Simulation summary

Q: What does r2SCAN with spin–orbit coupling give for electrons in PbBi6O4(PO4)4 [P-1]?
A: The Seebeck coefficient at 900 K (doping 1e+18 per cm³) is -717 μV/K, the Seebeck coefficient at 900 K (doping 1e+19 per cm³) is -519 μV/K, the Seebeck coefficient at 900 K (doping 1e+20 per cm³) is -321 μV/K and the Seebeck coefficient at 900 K (doping 1e+21 per cm³) is -125 μV/K.

Task: estimate the r2SCAN with spin–orbit coupling result for holes in Bi(HSeO3)(SeO3) [Cmc2_1].
Answer: Seebeck coefficient at 900 K (doping 1e+18 per cm³) 783 μV/K, Seebeck coefficient at 900 K (doping 1e+19 per cm³) 585 μV/K, Seebeck coefficient at 900 K (doping 1e+20 per cm³) 387 μV/K and Seebeck coefficient at 900 K (doping 1e+21 per cm³) 194 μV/K

Task: estimate the HSE06 with spin–orbit coupling result for holes in K2PtAs2 [Cmcm].
Answer: Seebeck coefficient at 900 K (doping 1e+18 per cm³) 112 μV/K, Seebeck coefficient at 900 K (doping 1e+19 per cm³) 441 μV/K, Seebeck coefficient at 900 K (doping 1e+20 per cm³) 288 μV/K and Seebeck coefficient at 900 K (doping 1e+21 per cm³) 75 μV/K

Q: What does HSE06 with spin–orbit coupling give for holes in Cu2GeO3 [Imm2]?
A: The Seebeck coefficient at 900 K (doping 1e+18 per cm³) is 755 μV/K, the Seebeck coefficient at 900 K (doping 1e+19 per cm³) is 631 μV/K, the Seebeck coefficient at 900 K (doping 1e+20 per cm³) is 435 μV/K and the Seebeck coefficient at 900 K (doping 1e+21 per cm³) is 243 μV/K.

Q: What does HSE06 with spin–orbit coupling give for electrons in Y5ScN6 [C2/m]?
A: The Seebeck coefficient at 900 K (doping 1e+18 per cm³) is -576 μV/K, the Seebeck coefficient at 900 K (doping 1e+19 per cm³) is -391 μV/K, the Seebeck coefficient at 900 K (doping 1e+20 per cm³) is -202 μV/K and the Seebeck coefficient at 900 K (doping 1e+21 per cm³) is -63 μV/K.

Q: What does r2SCAN with spin–orbit coupling give for electrons in Ba3Si2P4 [C2/c] (remark: The undoped crystal's own electrons and holes change the coefficient by 10 μV/K or more up to 10¹⁸ per cm³ at 900 K, and the second set's often at heavier doping and lower temperature too. Those values hang on the gap, and on giving electrons and holes the same relaxation time. r2SCAN usually makes a gap too narrow. HSE06 gives these bands a gap of 1.24 eV)?
A: The Seebeck coefficient at 900 K (doping 1e+18 per cm³) is -500 μV/K, the Seebeck coefficient at 900 K (doping 1e+19 per cm³) is -408 μV/K, the Seebeck coefficient at 900 K (doping 1e+20 per cm³) is -228 μV/K and the Seebeck coefficient at 900 K (doping 1e+21 per cm³) is -85 μV/K.

Task: estimate the HSE06 with spin–orbit coupling result for holes in BeSnSb2 [I-42d].
Answer: Seebeck coefficient at 900 K (doping 1e+18 per cm³) 58 μV/K, Seebeck coefficient at 900 K (doping 1e+19 per cm³) 260 μV/K and Seebeck coefficient at 900 K (doping 1e+20 per cm³) 173 μV/K

Q: What does HSE06 with spin–orbit coupling give for electrons in Cd4TeSe3 [Pmm2]?
A: The Seebeck coefficient at 900 K (doping 1e+18 per cm³) is -359 μV/K and the Seebeck coefficient at 900 K (doping 1e+19 per cm³) is -177 μV/K.

Q: What does HSE06 with spin–orbit coupling give for holes in SrCaSn2Te4 [P2/m]?
A: The Seebeck coefficient at 900 K (doping 1e+18 per cm³) is 533 μV/K, the Seebeck coefficient at 900 K (doping 1e+19 per cm³) is 341 μV/K, the Seebeck coefficient at 900 K (doping 1e+20 per cm³) is 184 μV/K and the Seebeck coefficient at 900 K (doping 1e+21 per cm³) is 79 μV/K.

Task: estimate the HSE06 with spin–orbit coupling result for electrons in BaLaAuO3 [Cmcm].
Answer: Seebeck coefficient at 900 K (doping 1e+18 per cm³) -673 μV/K, Seebeck coefficient at 900 K (doping 1e+19 per cm³) -475 μV/K, Seebeck coefficient at 900 K (doping 1e+20 per cm³) -276 μV/K and Seebeck coefficient at 900 K (doping 1e+21 per cm³) -85 μV/K

Task: estimate the HSE06 with spin–orbit coupling result for electrons in paraelectric SrBi2Ta2O9 [I4/mmm].
Answer: Seebeck coefficient at 900 K (doping 1e+18 per cm³) -658 μV/K, Seebeck coefficient at 900 K (doping 1e+19 per cm³) -460 μV/K, Seebeck coefficient at 900 K (doping 1e+20 per cm³) -262 μV/K and Seebeck coefficient at 900 K (doping 1e+21 per cm³) -80 μV/K

Task: estimate the r2SCAN with spin–orbit coupling result for holes in NaTbO2 [I4_1/amd].
Answer: Seebeck coefficient at 900 K (doping 1e+18 per cm³) 834 μV/K, Seebeck coefficient at 900 K (doping 1e+19 per cm³) 636 μV/K, Seebeck coefficient at 900 K (doping 1e+20 per cm³) 437 μV/K and Seebeck coefficient at 900 K (doping 1e+21 per cm³) 239 μV/K

Task: estimate the r2SCAN with spin–orbit coupling result for holes in Ca2GeSe3 [Immm].
Answer: Seebeck coefficient at 900 K (doping 1e+18 per cm³) 722 μV/K, Seebeck coefficient at 900 K (doping 1e+19 per cm³) 524 μV/K, Seebeck coefficient at 900 K (doping 1e+20 per cm³) 325 μV/K and Seebeck coefficient at 900 K (doping 1e+21 per cm³) 120 μV/K

Task: estimate the r2SCAN with spin–orbit coupling result for electrons in PtSe [P4_2/mmc] (remark: The undoped crystal's own electrons and holes change the coefficient by 10 μV/K or more up to 10¹⁸ per cm³ at 300 K, up to 10¹⁹ at 600 K and up to 10²⁰ at 900 K, and the second set's often at heavier doping and lower temperature too. Those values, of which some even have their sign reversed, hang on the gap, and on giving electrons and holes the same relaxation time. r2SCAN usually makes a gap too narrow. HSE06 gives these bands a gap of 1.07 eV).
Answer: Seebeck coefficient at 900 K (doping 1e+18 per cm³) 24 μV/K, Seebeck coefficient at 900 K (doping 1e+19 per cm³) -7 μV/K, Seebeck coefficient at 900 K (doping 1e+20 per cm³) -155 μV/K and Seebeck coefficient at 900 K (doping 1e+21 per cm³) -97 μV/K

Task: estimate the r2SCAN with spin–orbit coupling result for holes in GaTe [R-3m] (remark: The undoped crystal's own electrons and holes change the coefficient by 10 μV/K or more up to 10¹⁸ per cm³ at 600 K and up to 10¹⁹ at 900 K, and the second set's often at heavier doping and lower temperature too. Those values, of which some even have their sign reversed, hang on the gap, and on giving electrons and holes the same relaxation time. r2SCAN usually makes a gap too narrow. HSE06 gives these bands a gap of 0.70 eV).
Answer: Seebeck coefficient at 900 K (doping 1e+18 per cm³) -23 μV/K, Seebeck coefficient at 900 K (doping 1e+19 per cm³) 192 μV/K and Seebeck coefficient at 900 K (doping 1e+20 per cm³) 138 μV/K

Task: estimate the r2SCAN with spin–orbit coupling result for holes in BaCa2O3 [P-3m1].
Answer: Seebeck coefficient at 900 K (doping 1e+18 per cm³) 855 μV/K, Seebeck coefficient at 900 K (doping 1e+19 per cm³) 656 μV/K, Seebeck coefficient at 900 K (doping 1e+20 per cm³) 459 μV/K and Seebeck coefficient at 900 K (doping 1e+21 per cm³) 269 μV/K